DFT results

crystal & system & functional & remark & isotropic ⁶⁷Zn hyperfine coupling [MHz] & principal ⁶⁷Zn hyperfine value (smallest in size) [MHz] & principal ⁶⁷Zn hyperfine value (middle in size) [MHz] & principal ⁶⁷Zn hyperfine value (largest in size) [MHz] \\
\hline
amorphous InGaZnO$_{4}$ quenched at 3 K/ps & Zn atom (neighbours O at 1.93, 1.98 and 1.99 Å; nearest metal Ga at 2.99 Å; 2.12 Å from the defect) at an O vacancy (charge +1; the missing O was bonded to 1 In, 1 Ga and 2 Zn; nearest metals Ga at 1.8 Å, Zn at 2.1 Å, Zn at 2.5 Å, In at 2.6 Å and Ga at 3.5 Å) & DFT (r2SCAN) & not checked against measurements; a learned potential made the glass; it may ionize in a larger cell; the isotropic part lacks core polarization; this form is never the stable one in HSE06 & 166 & 158 & 159 & 181 \\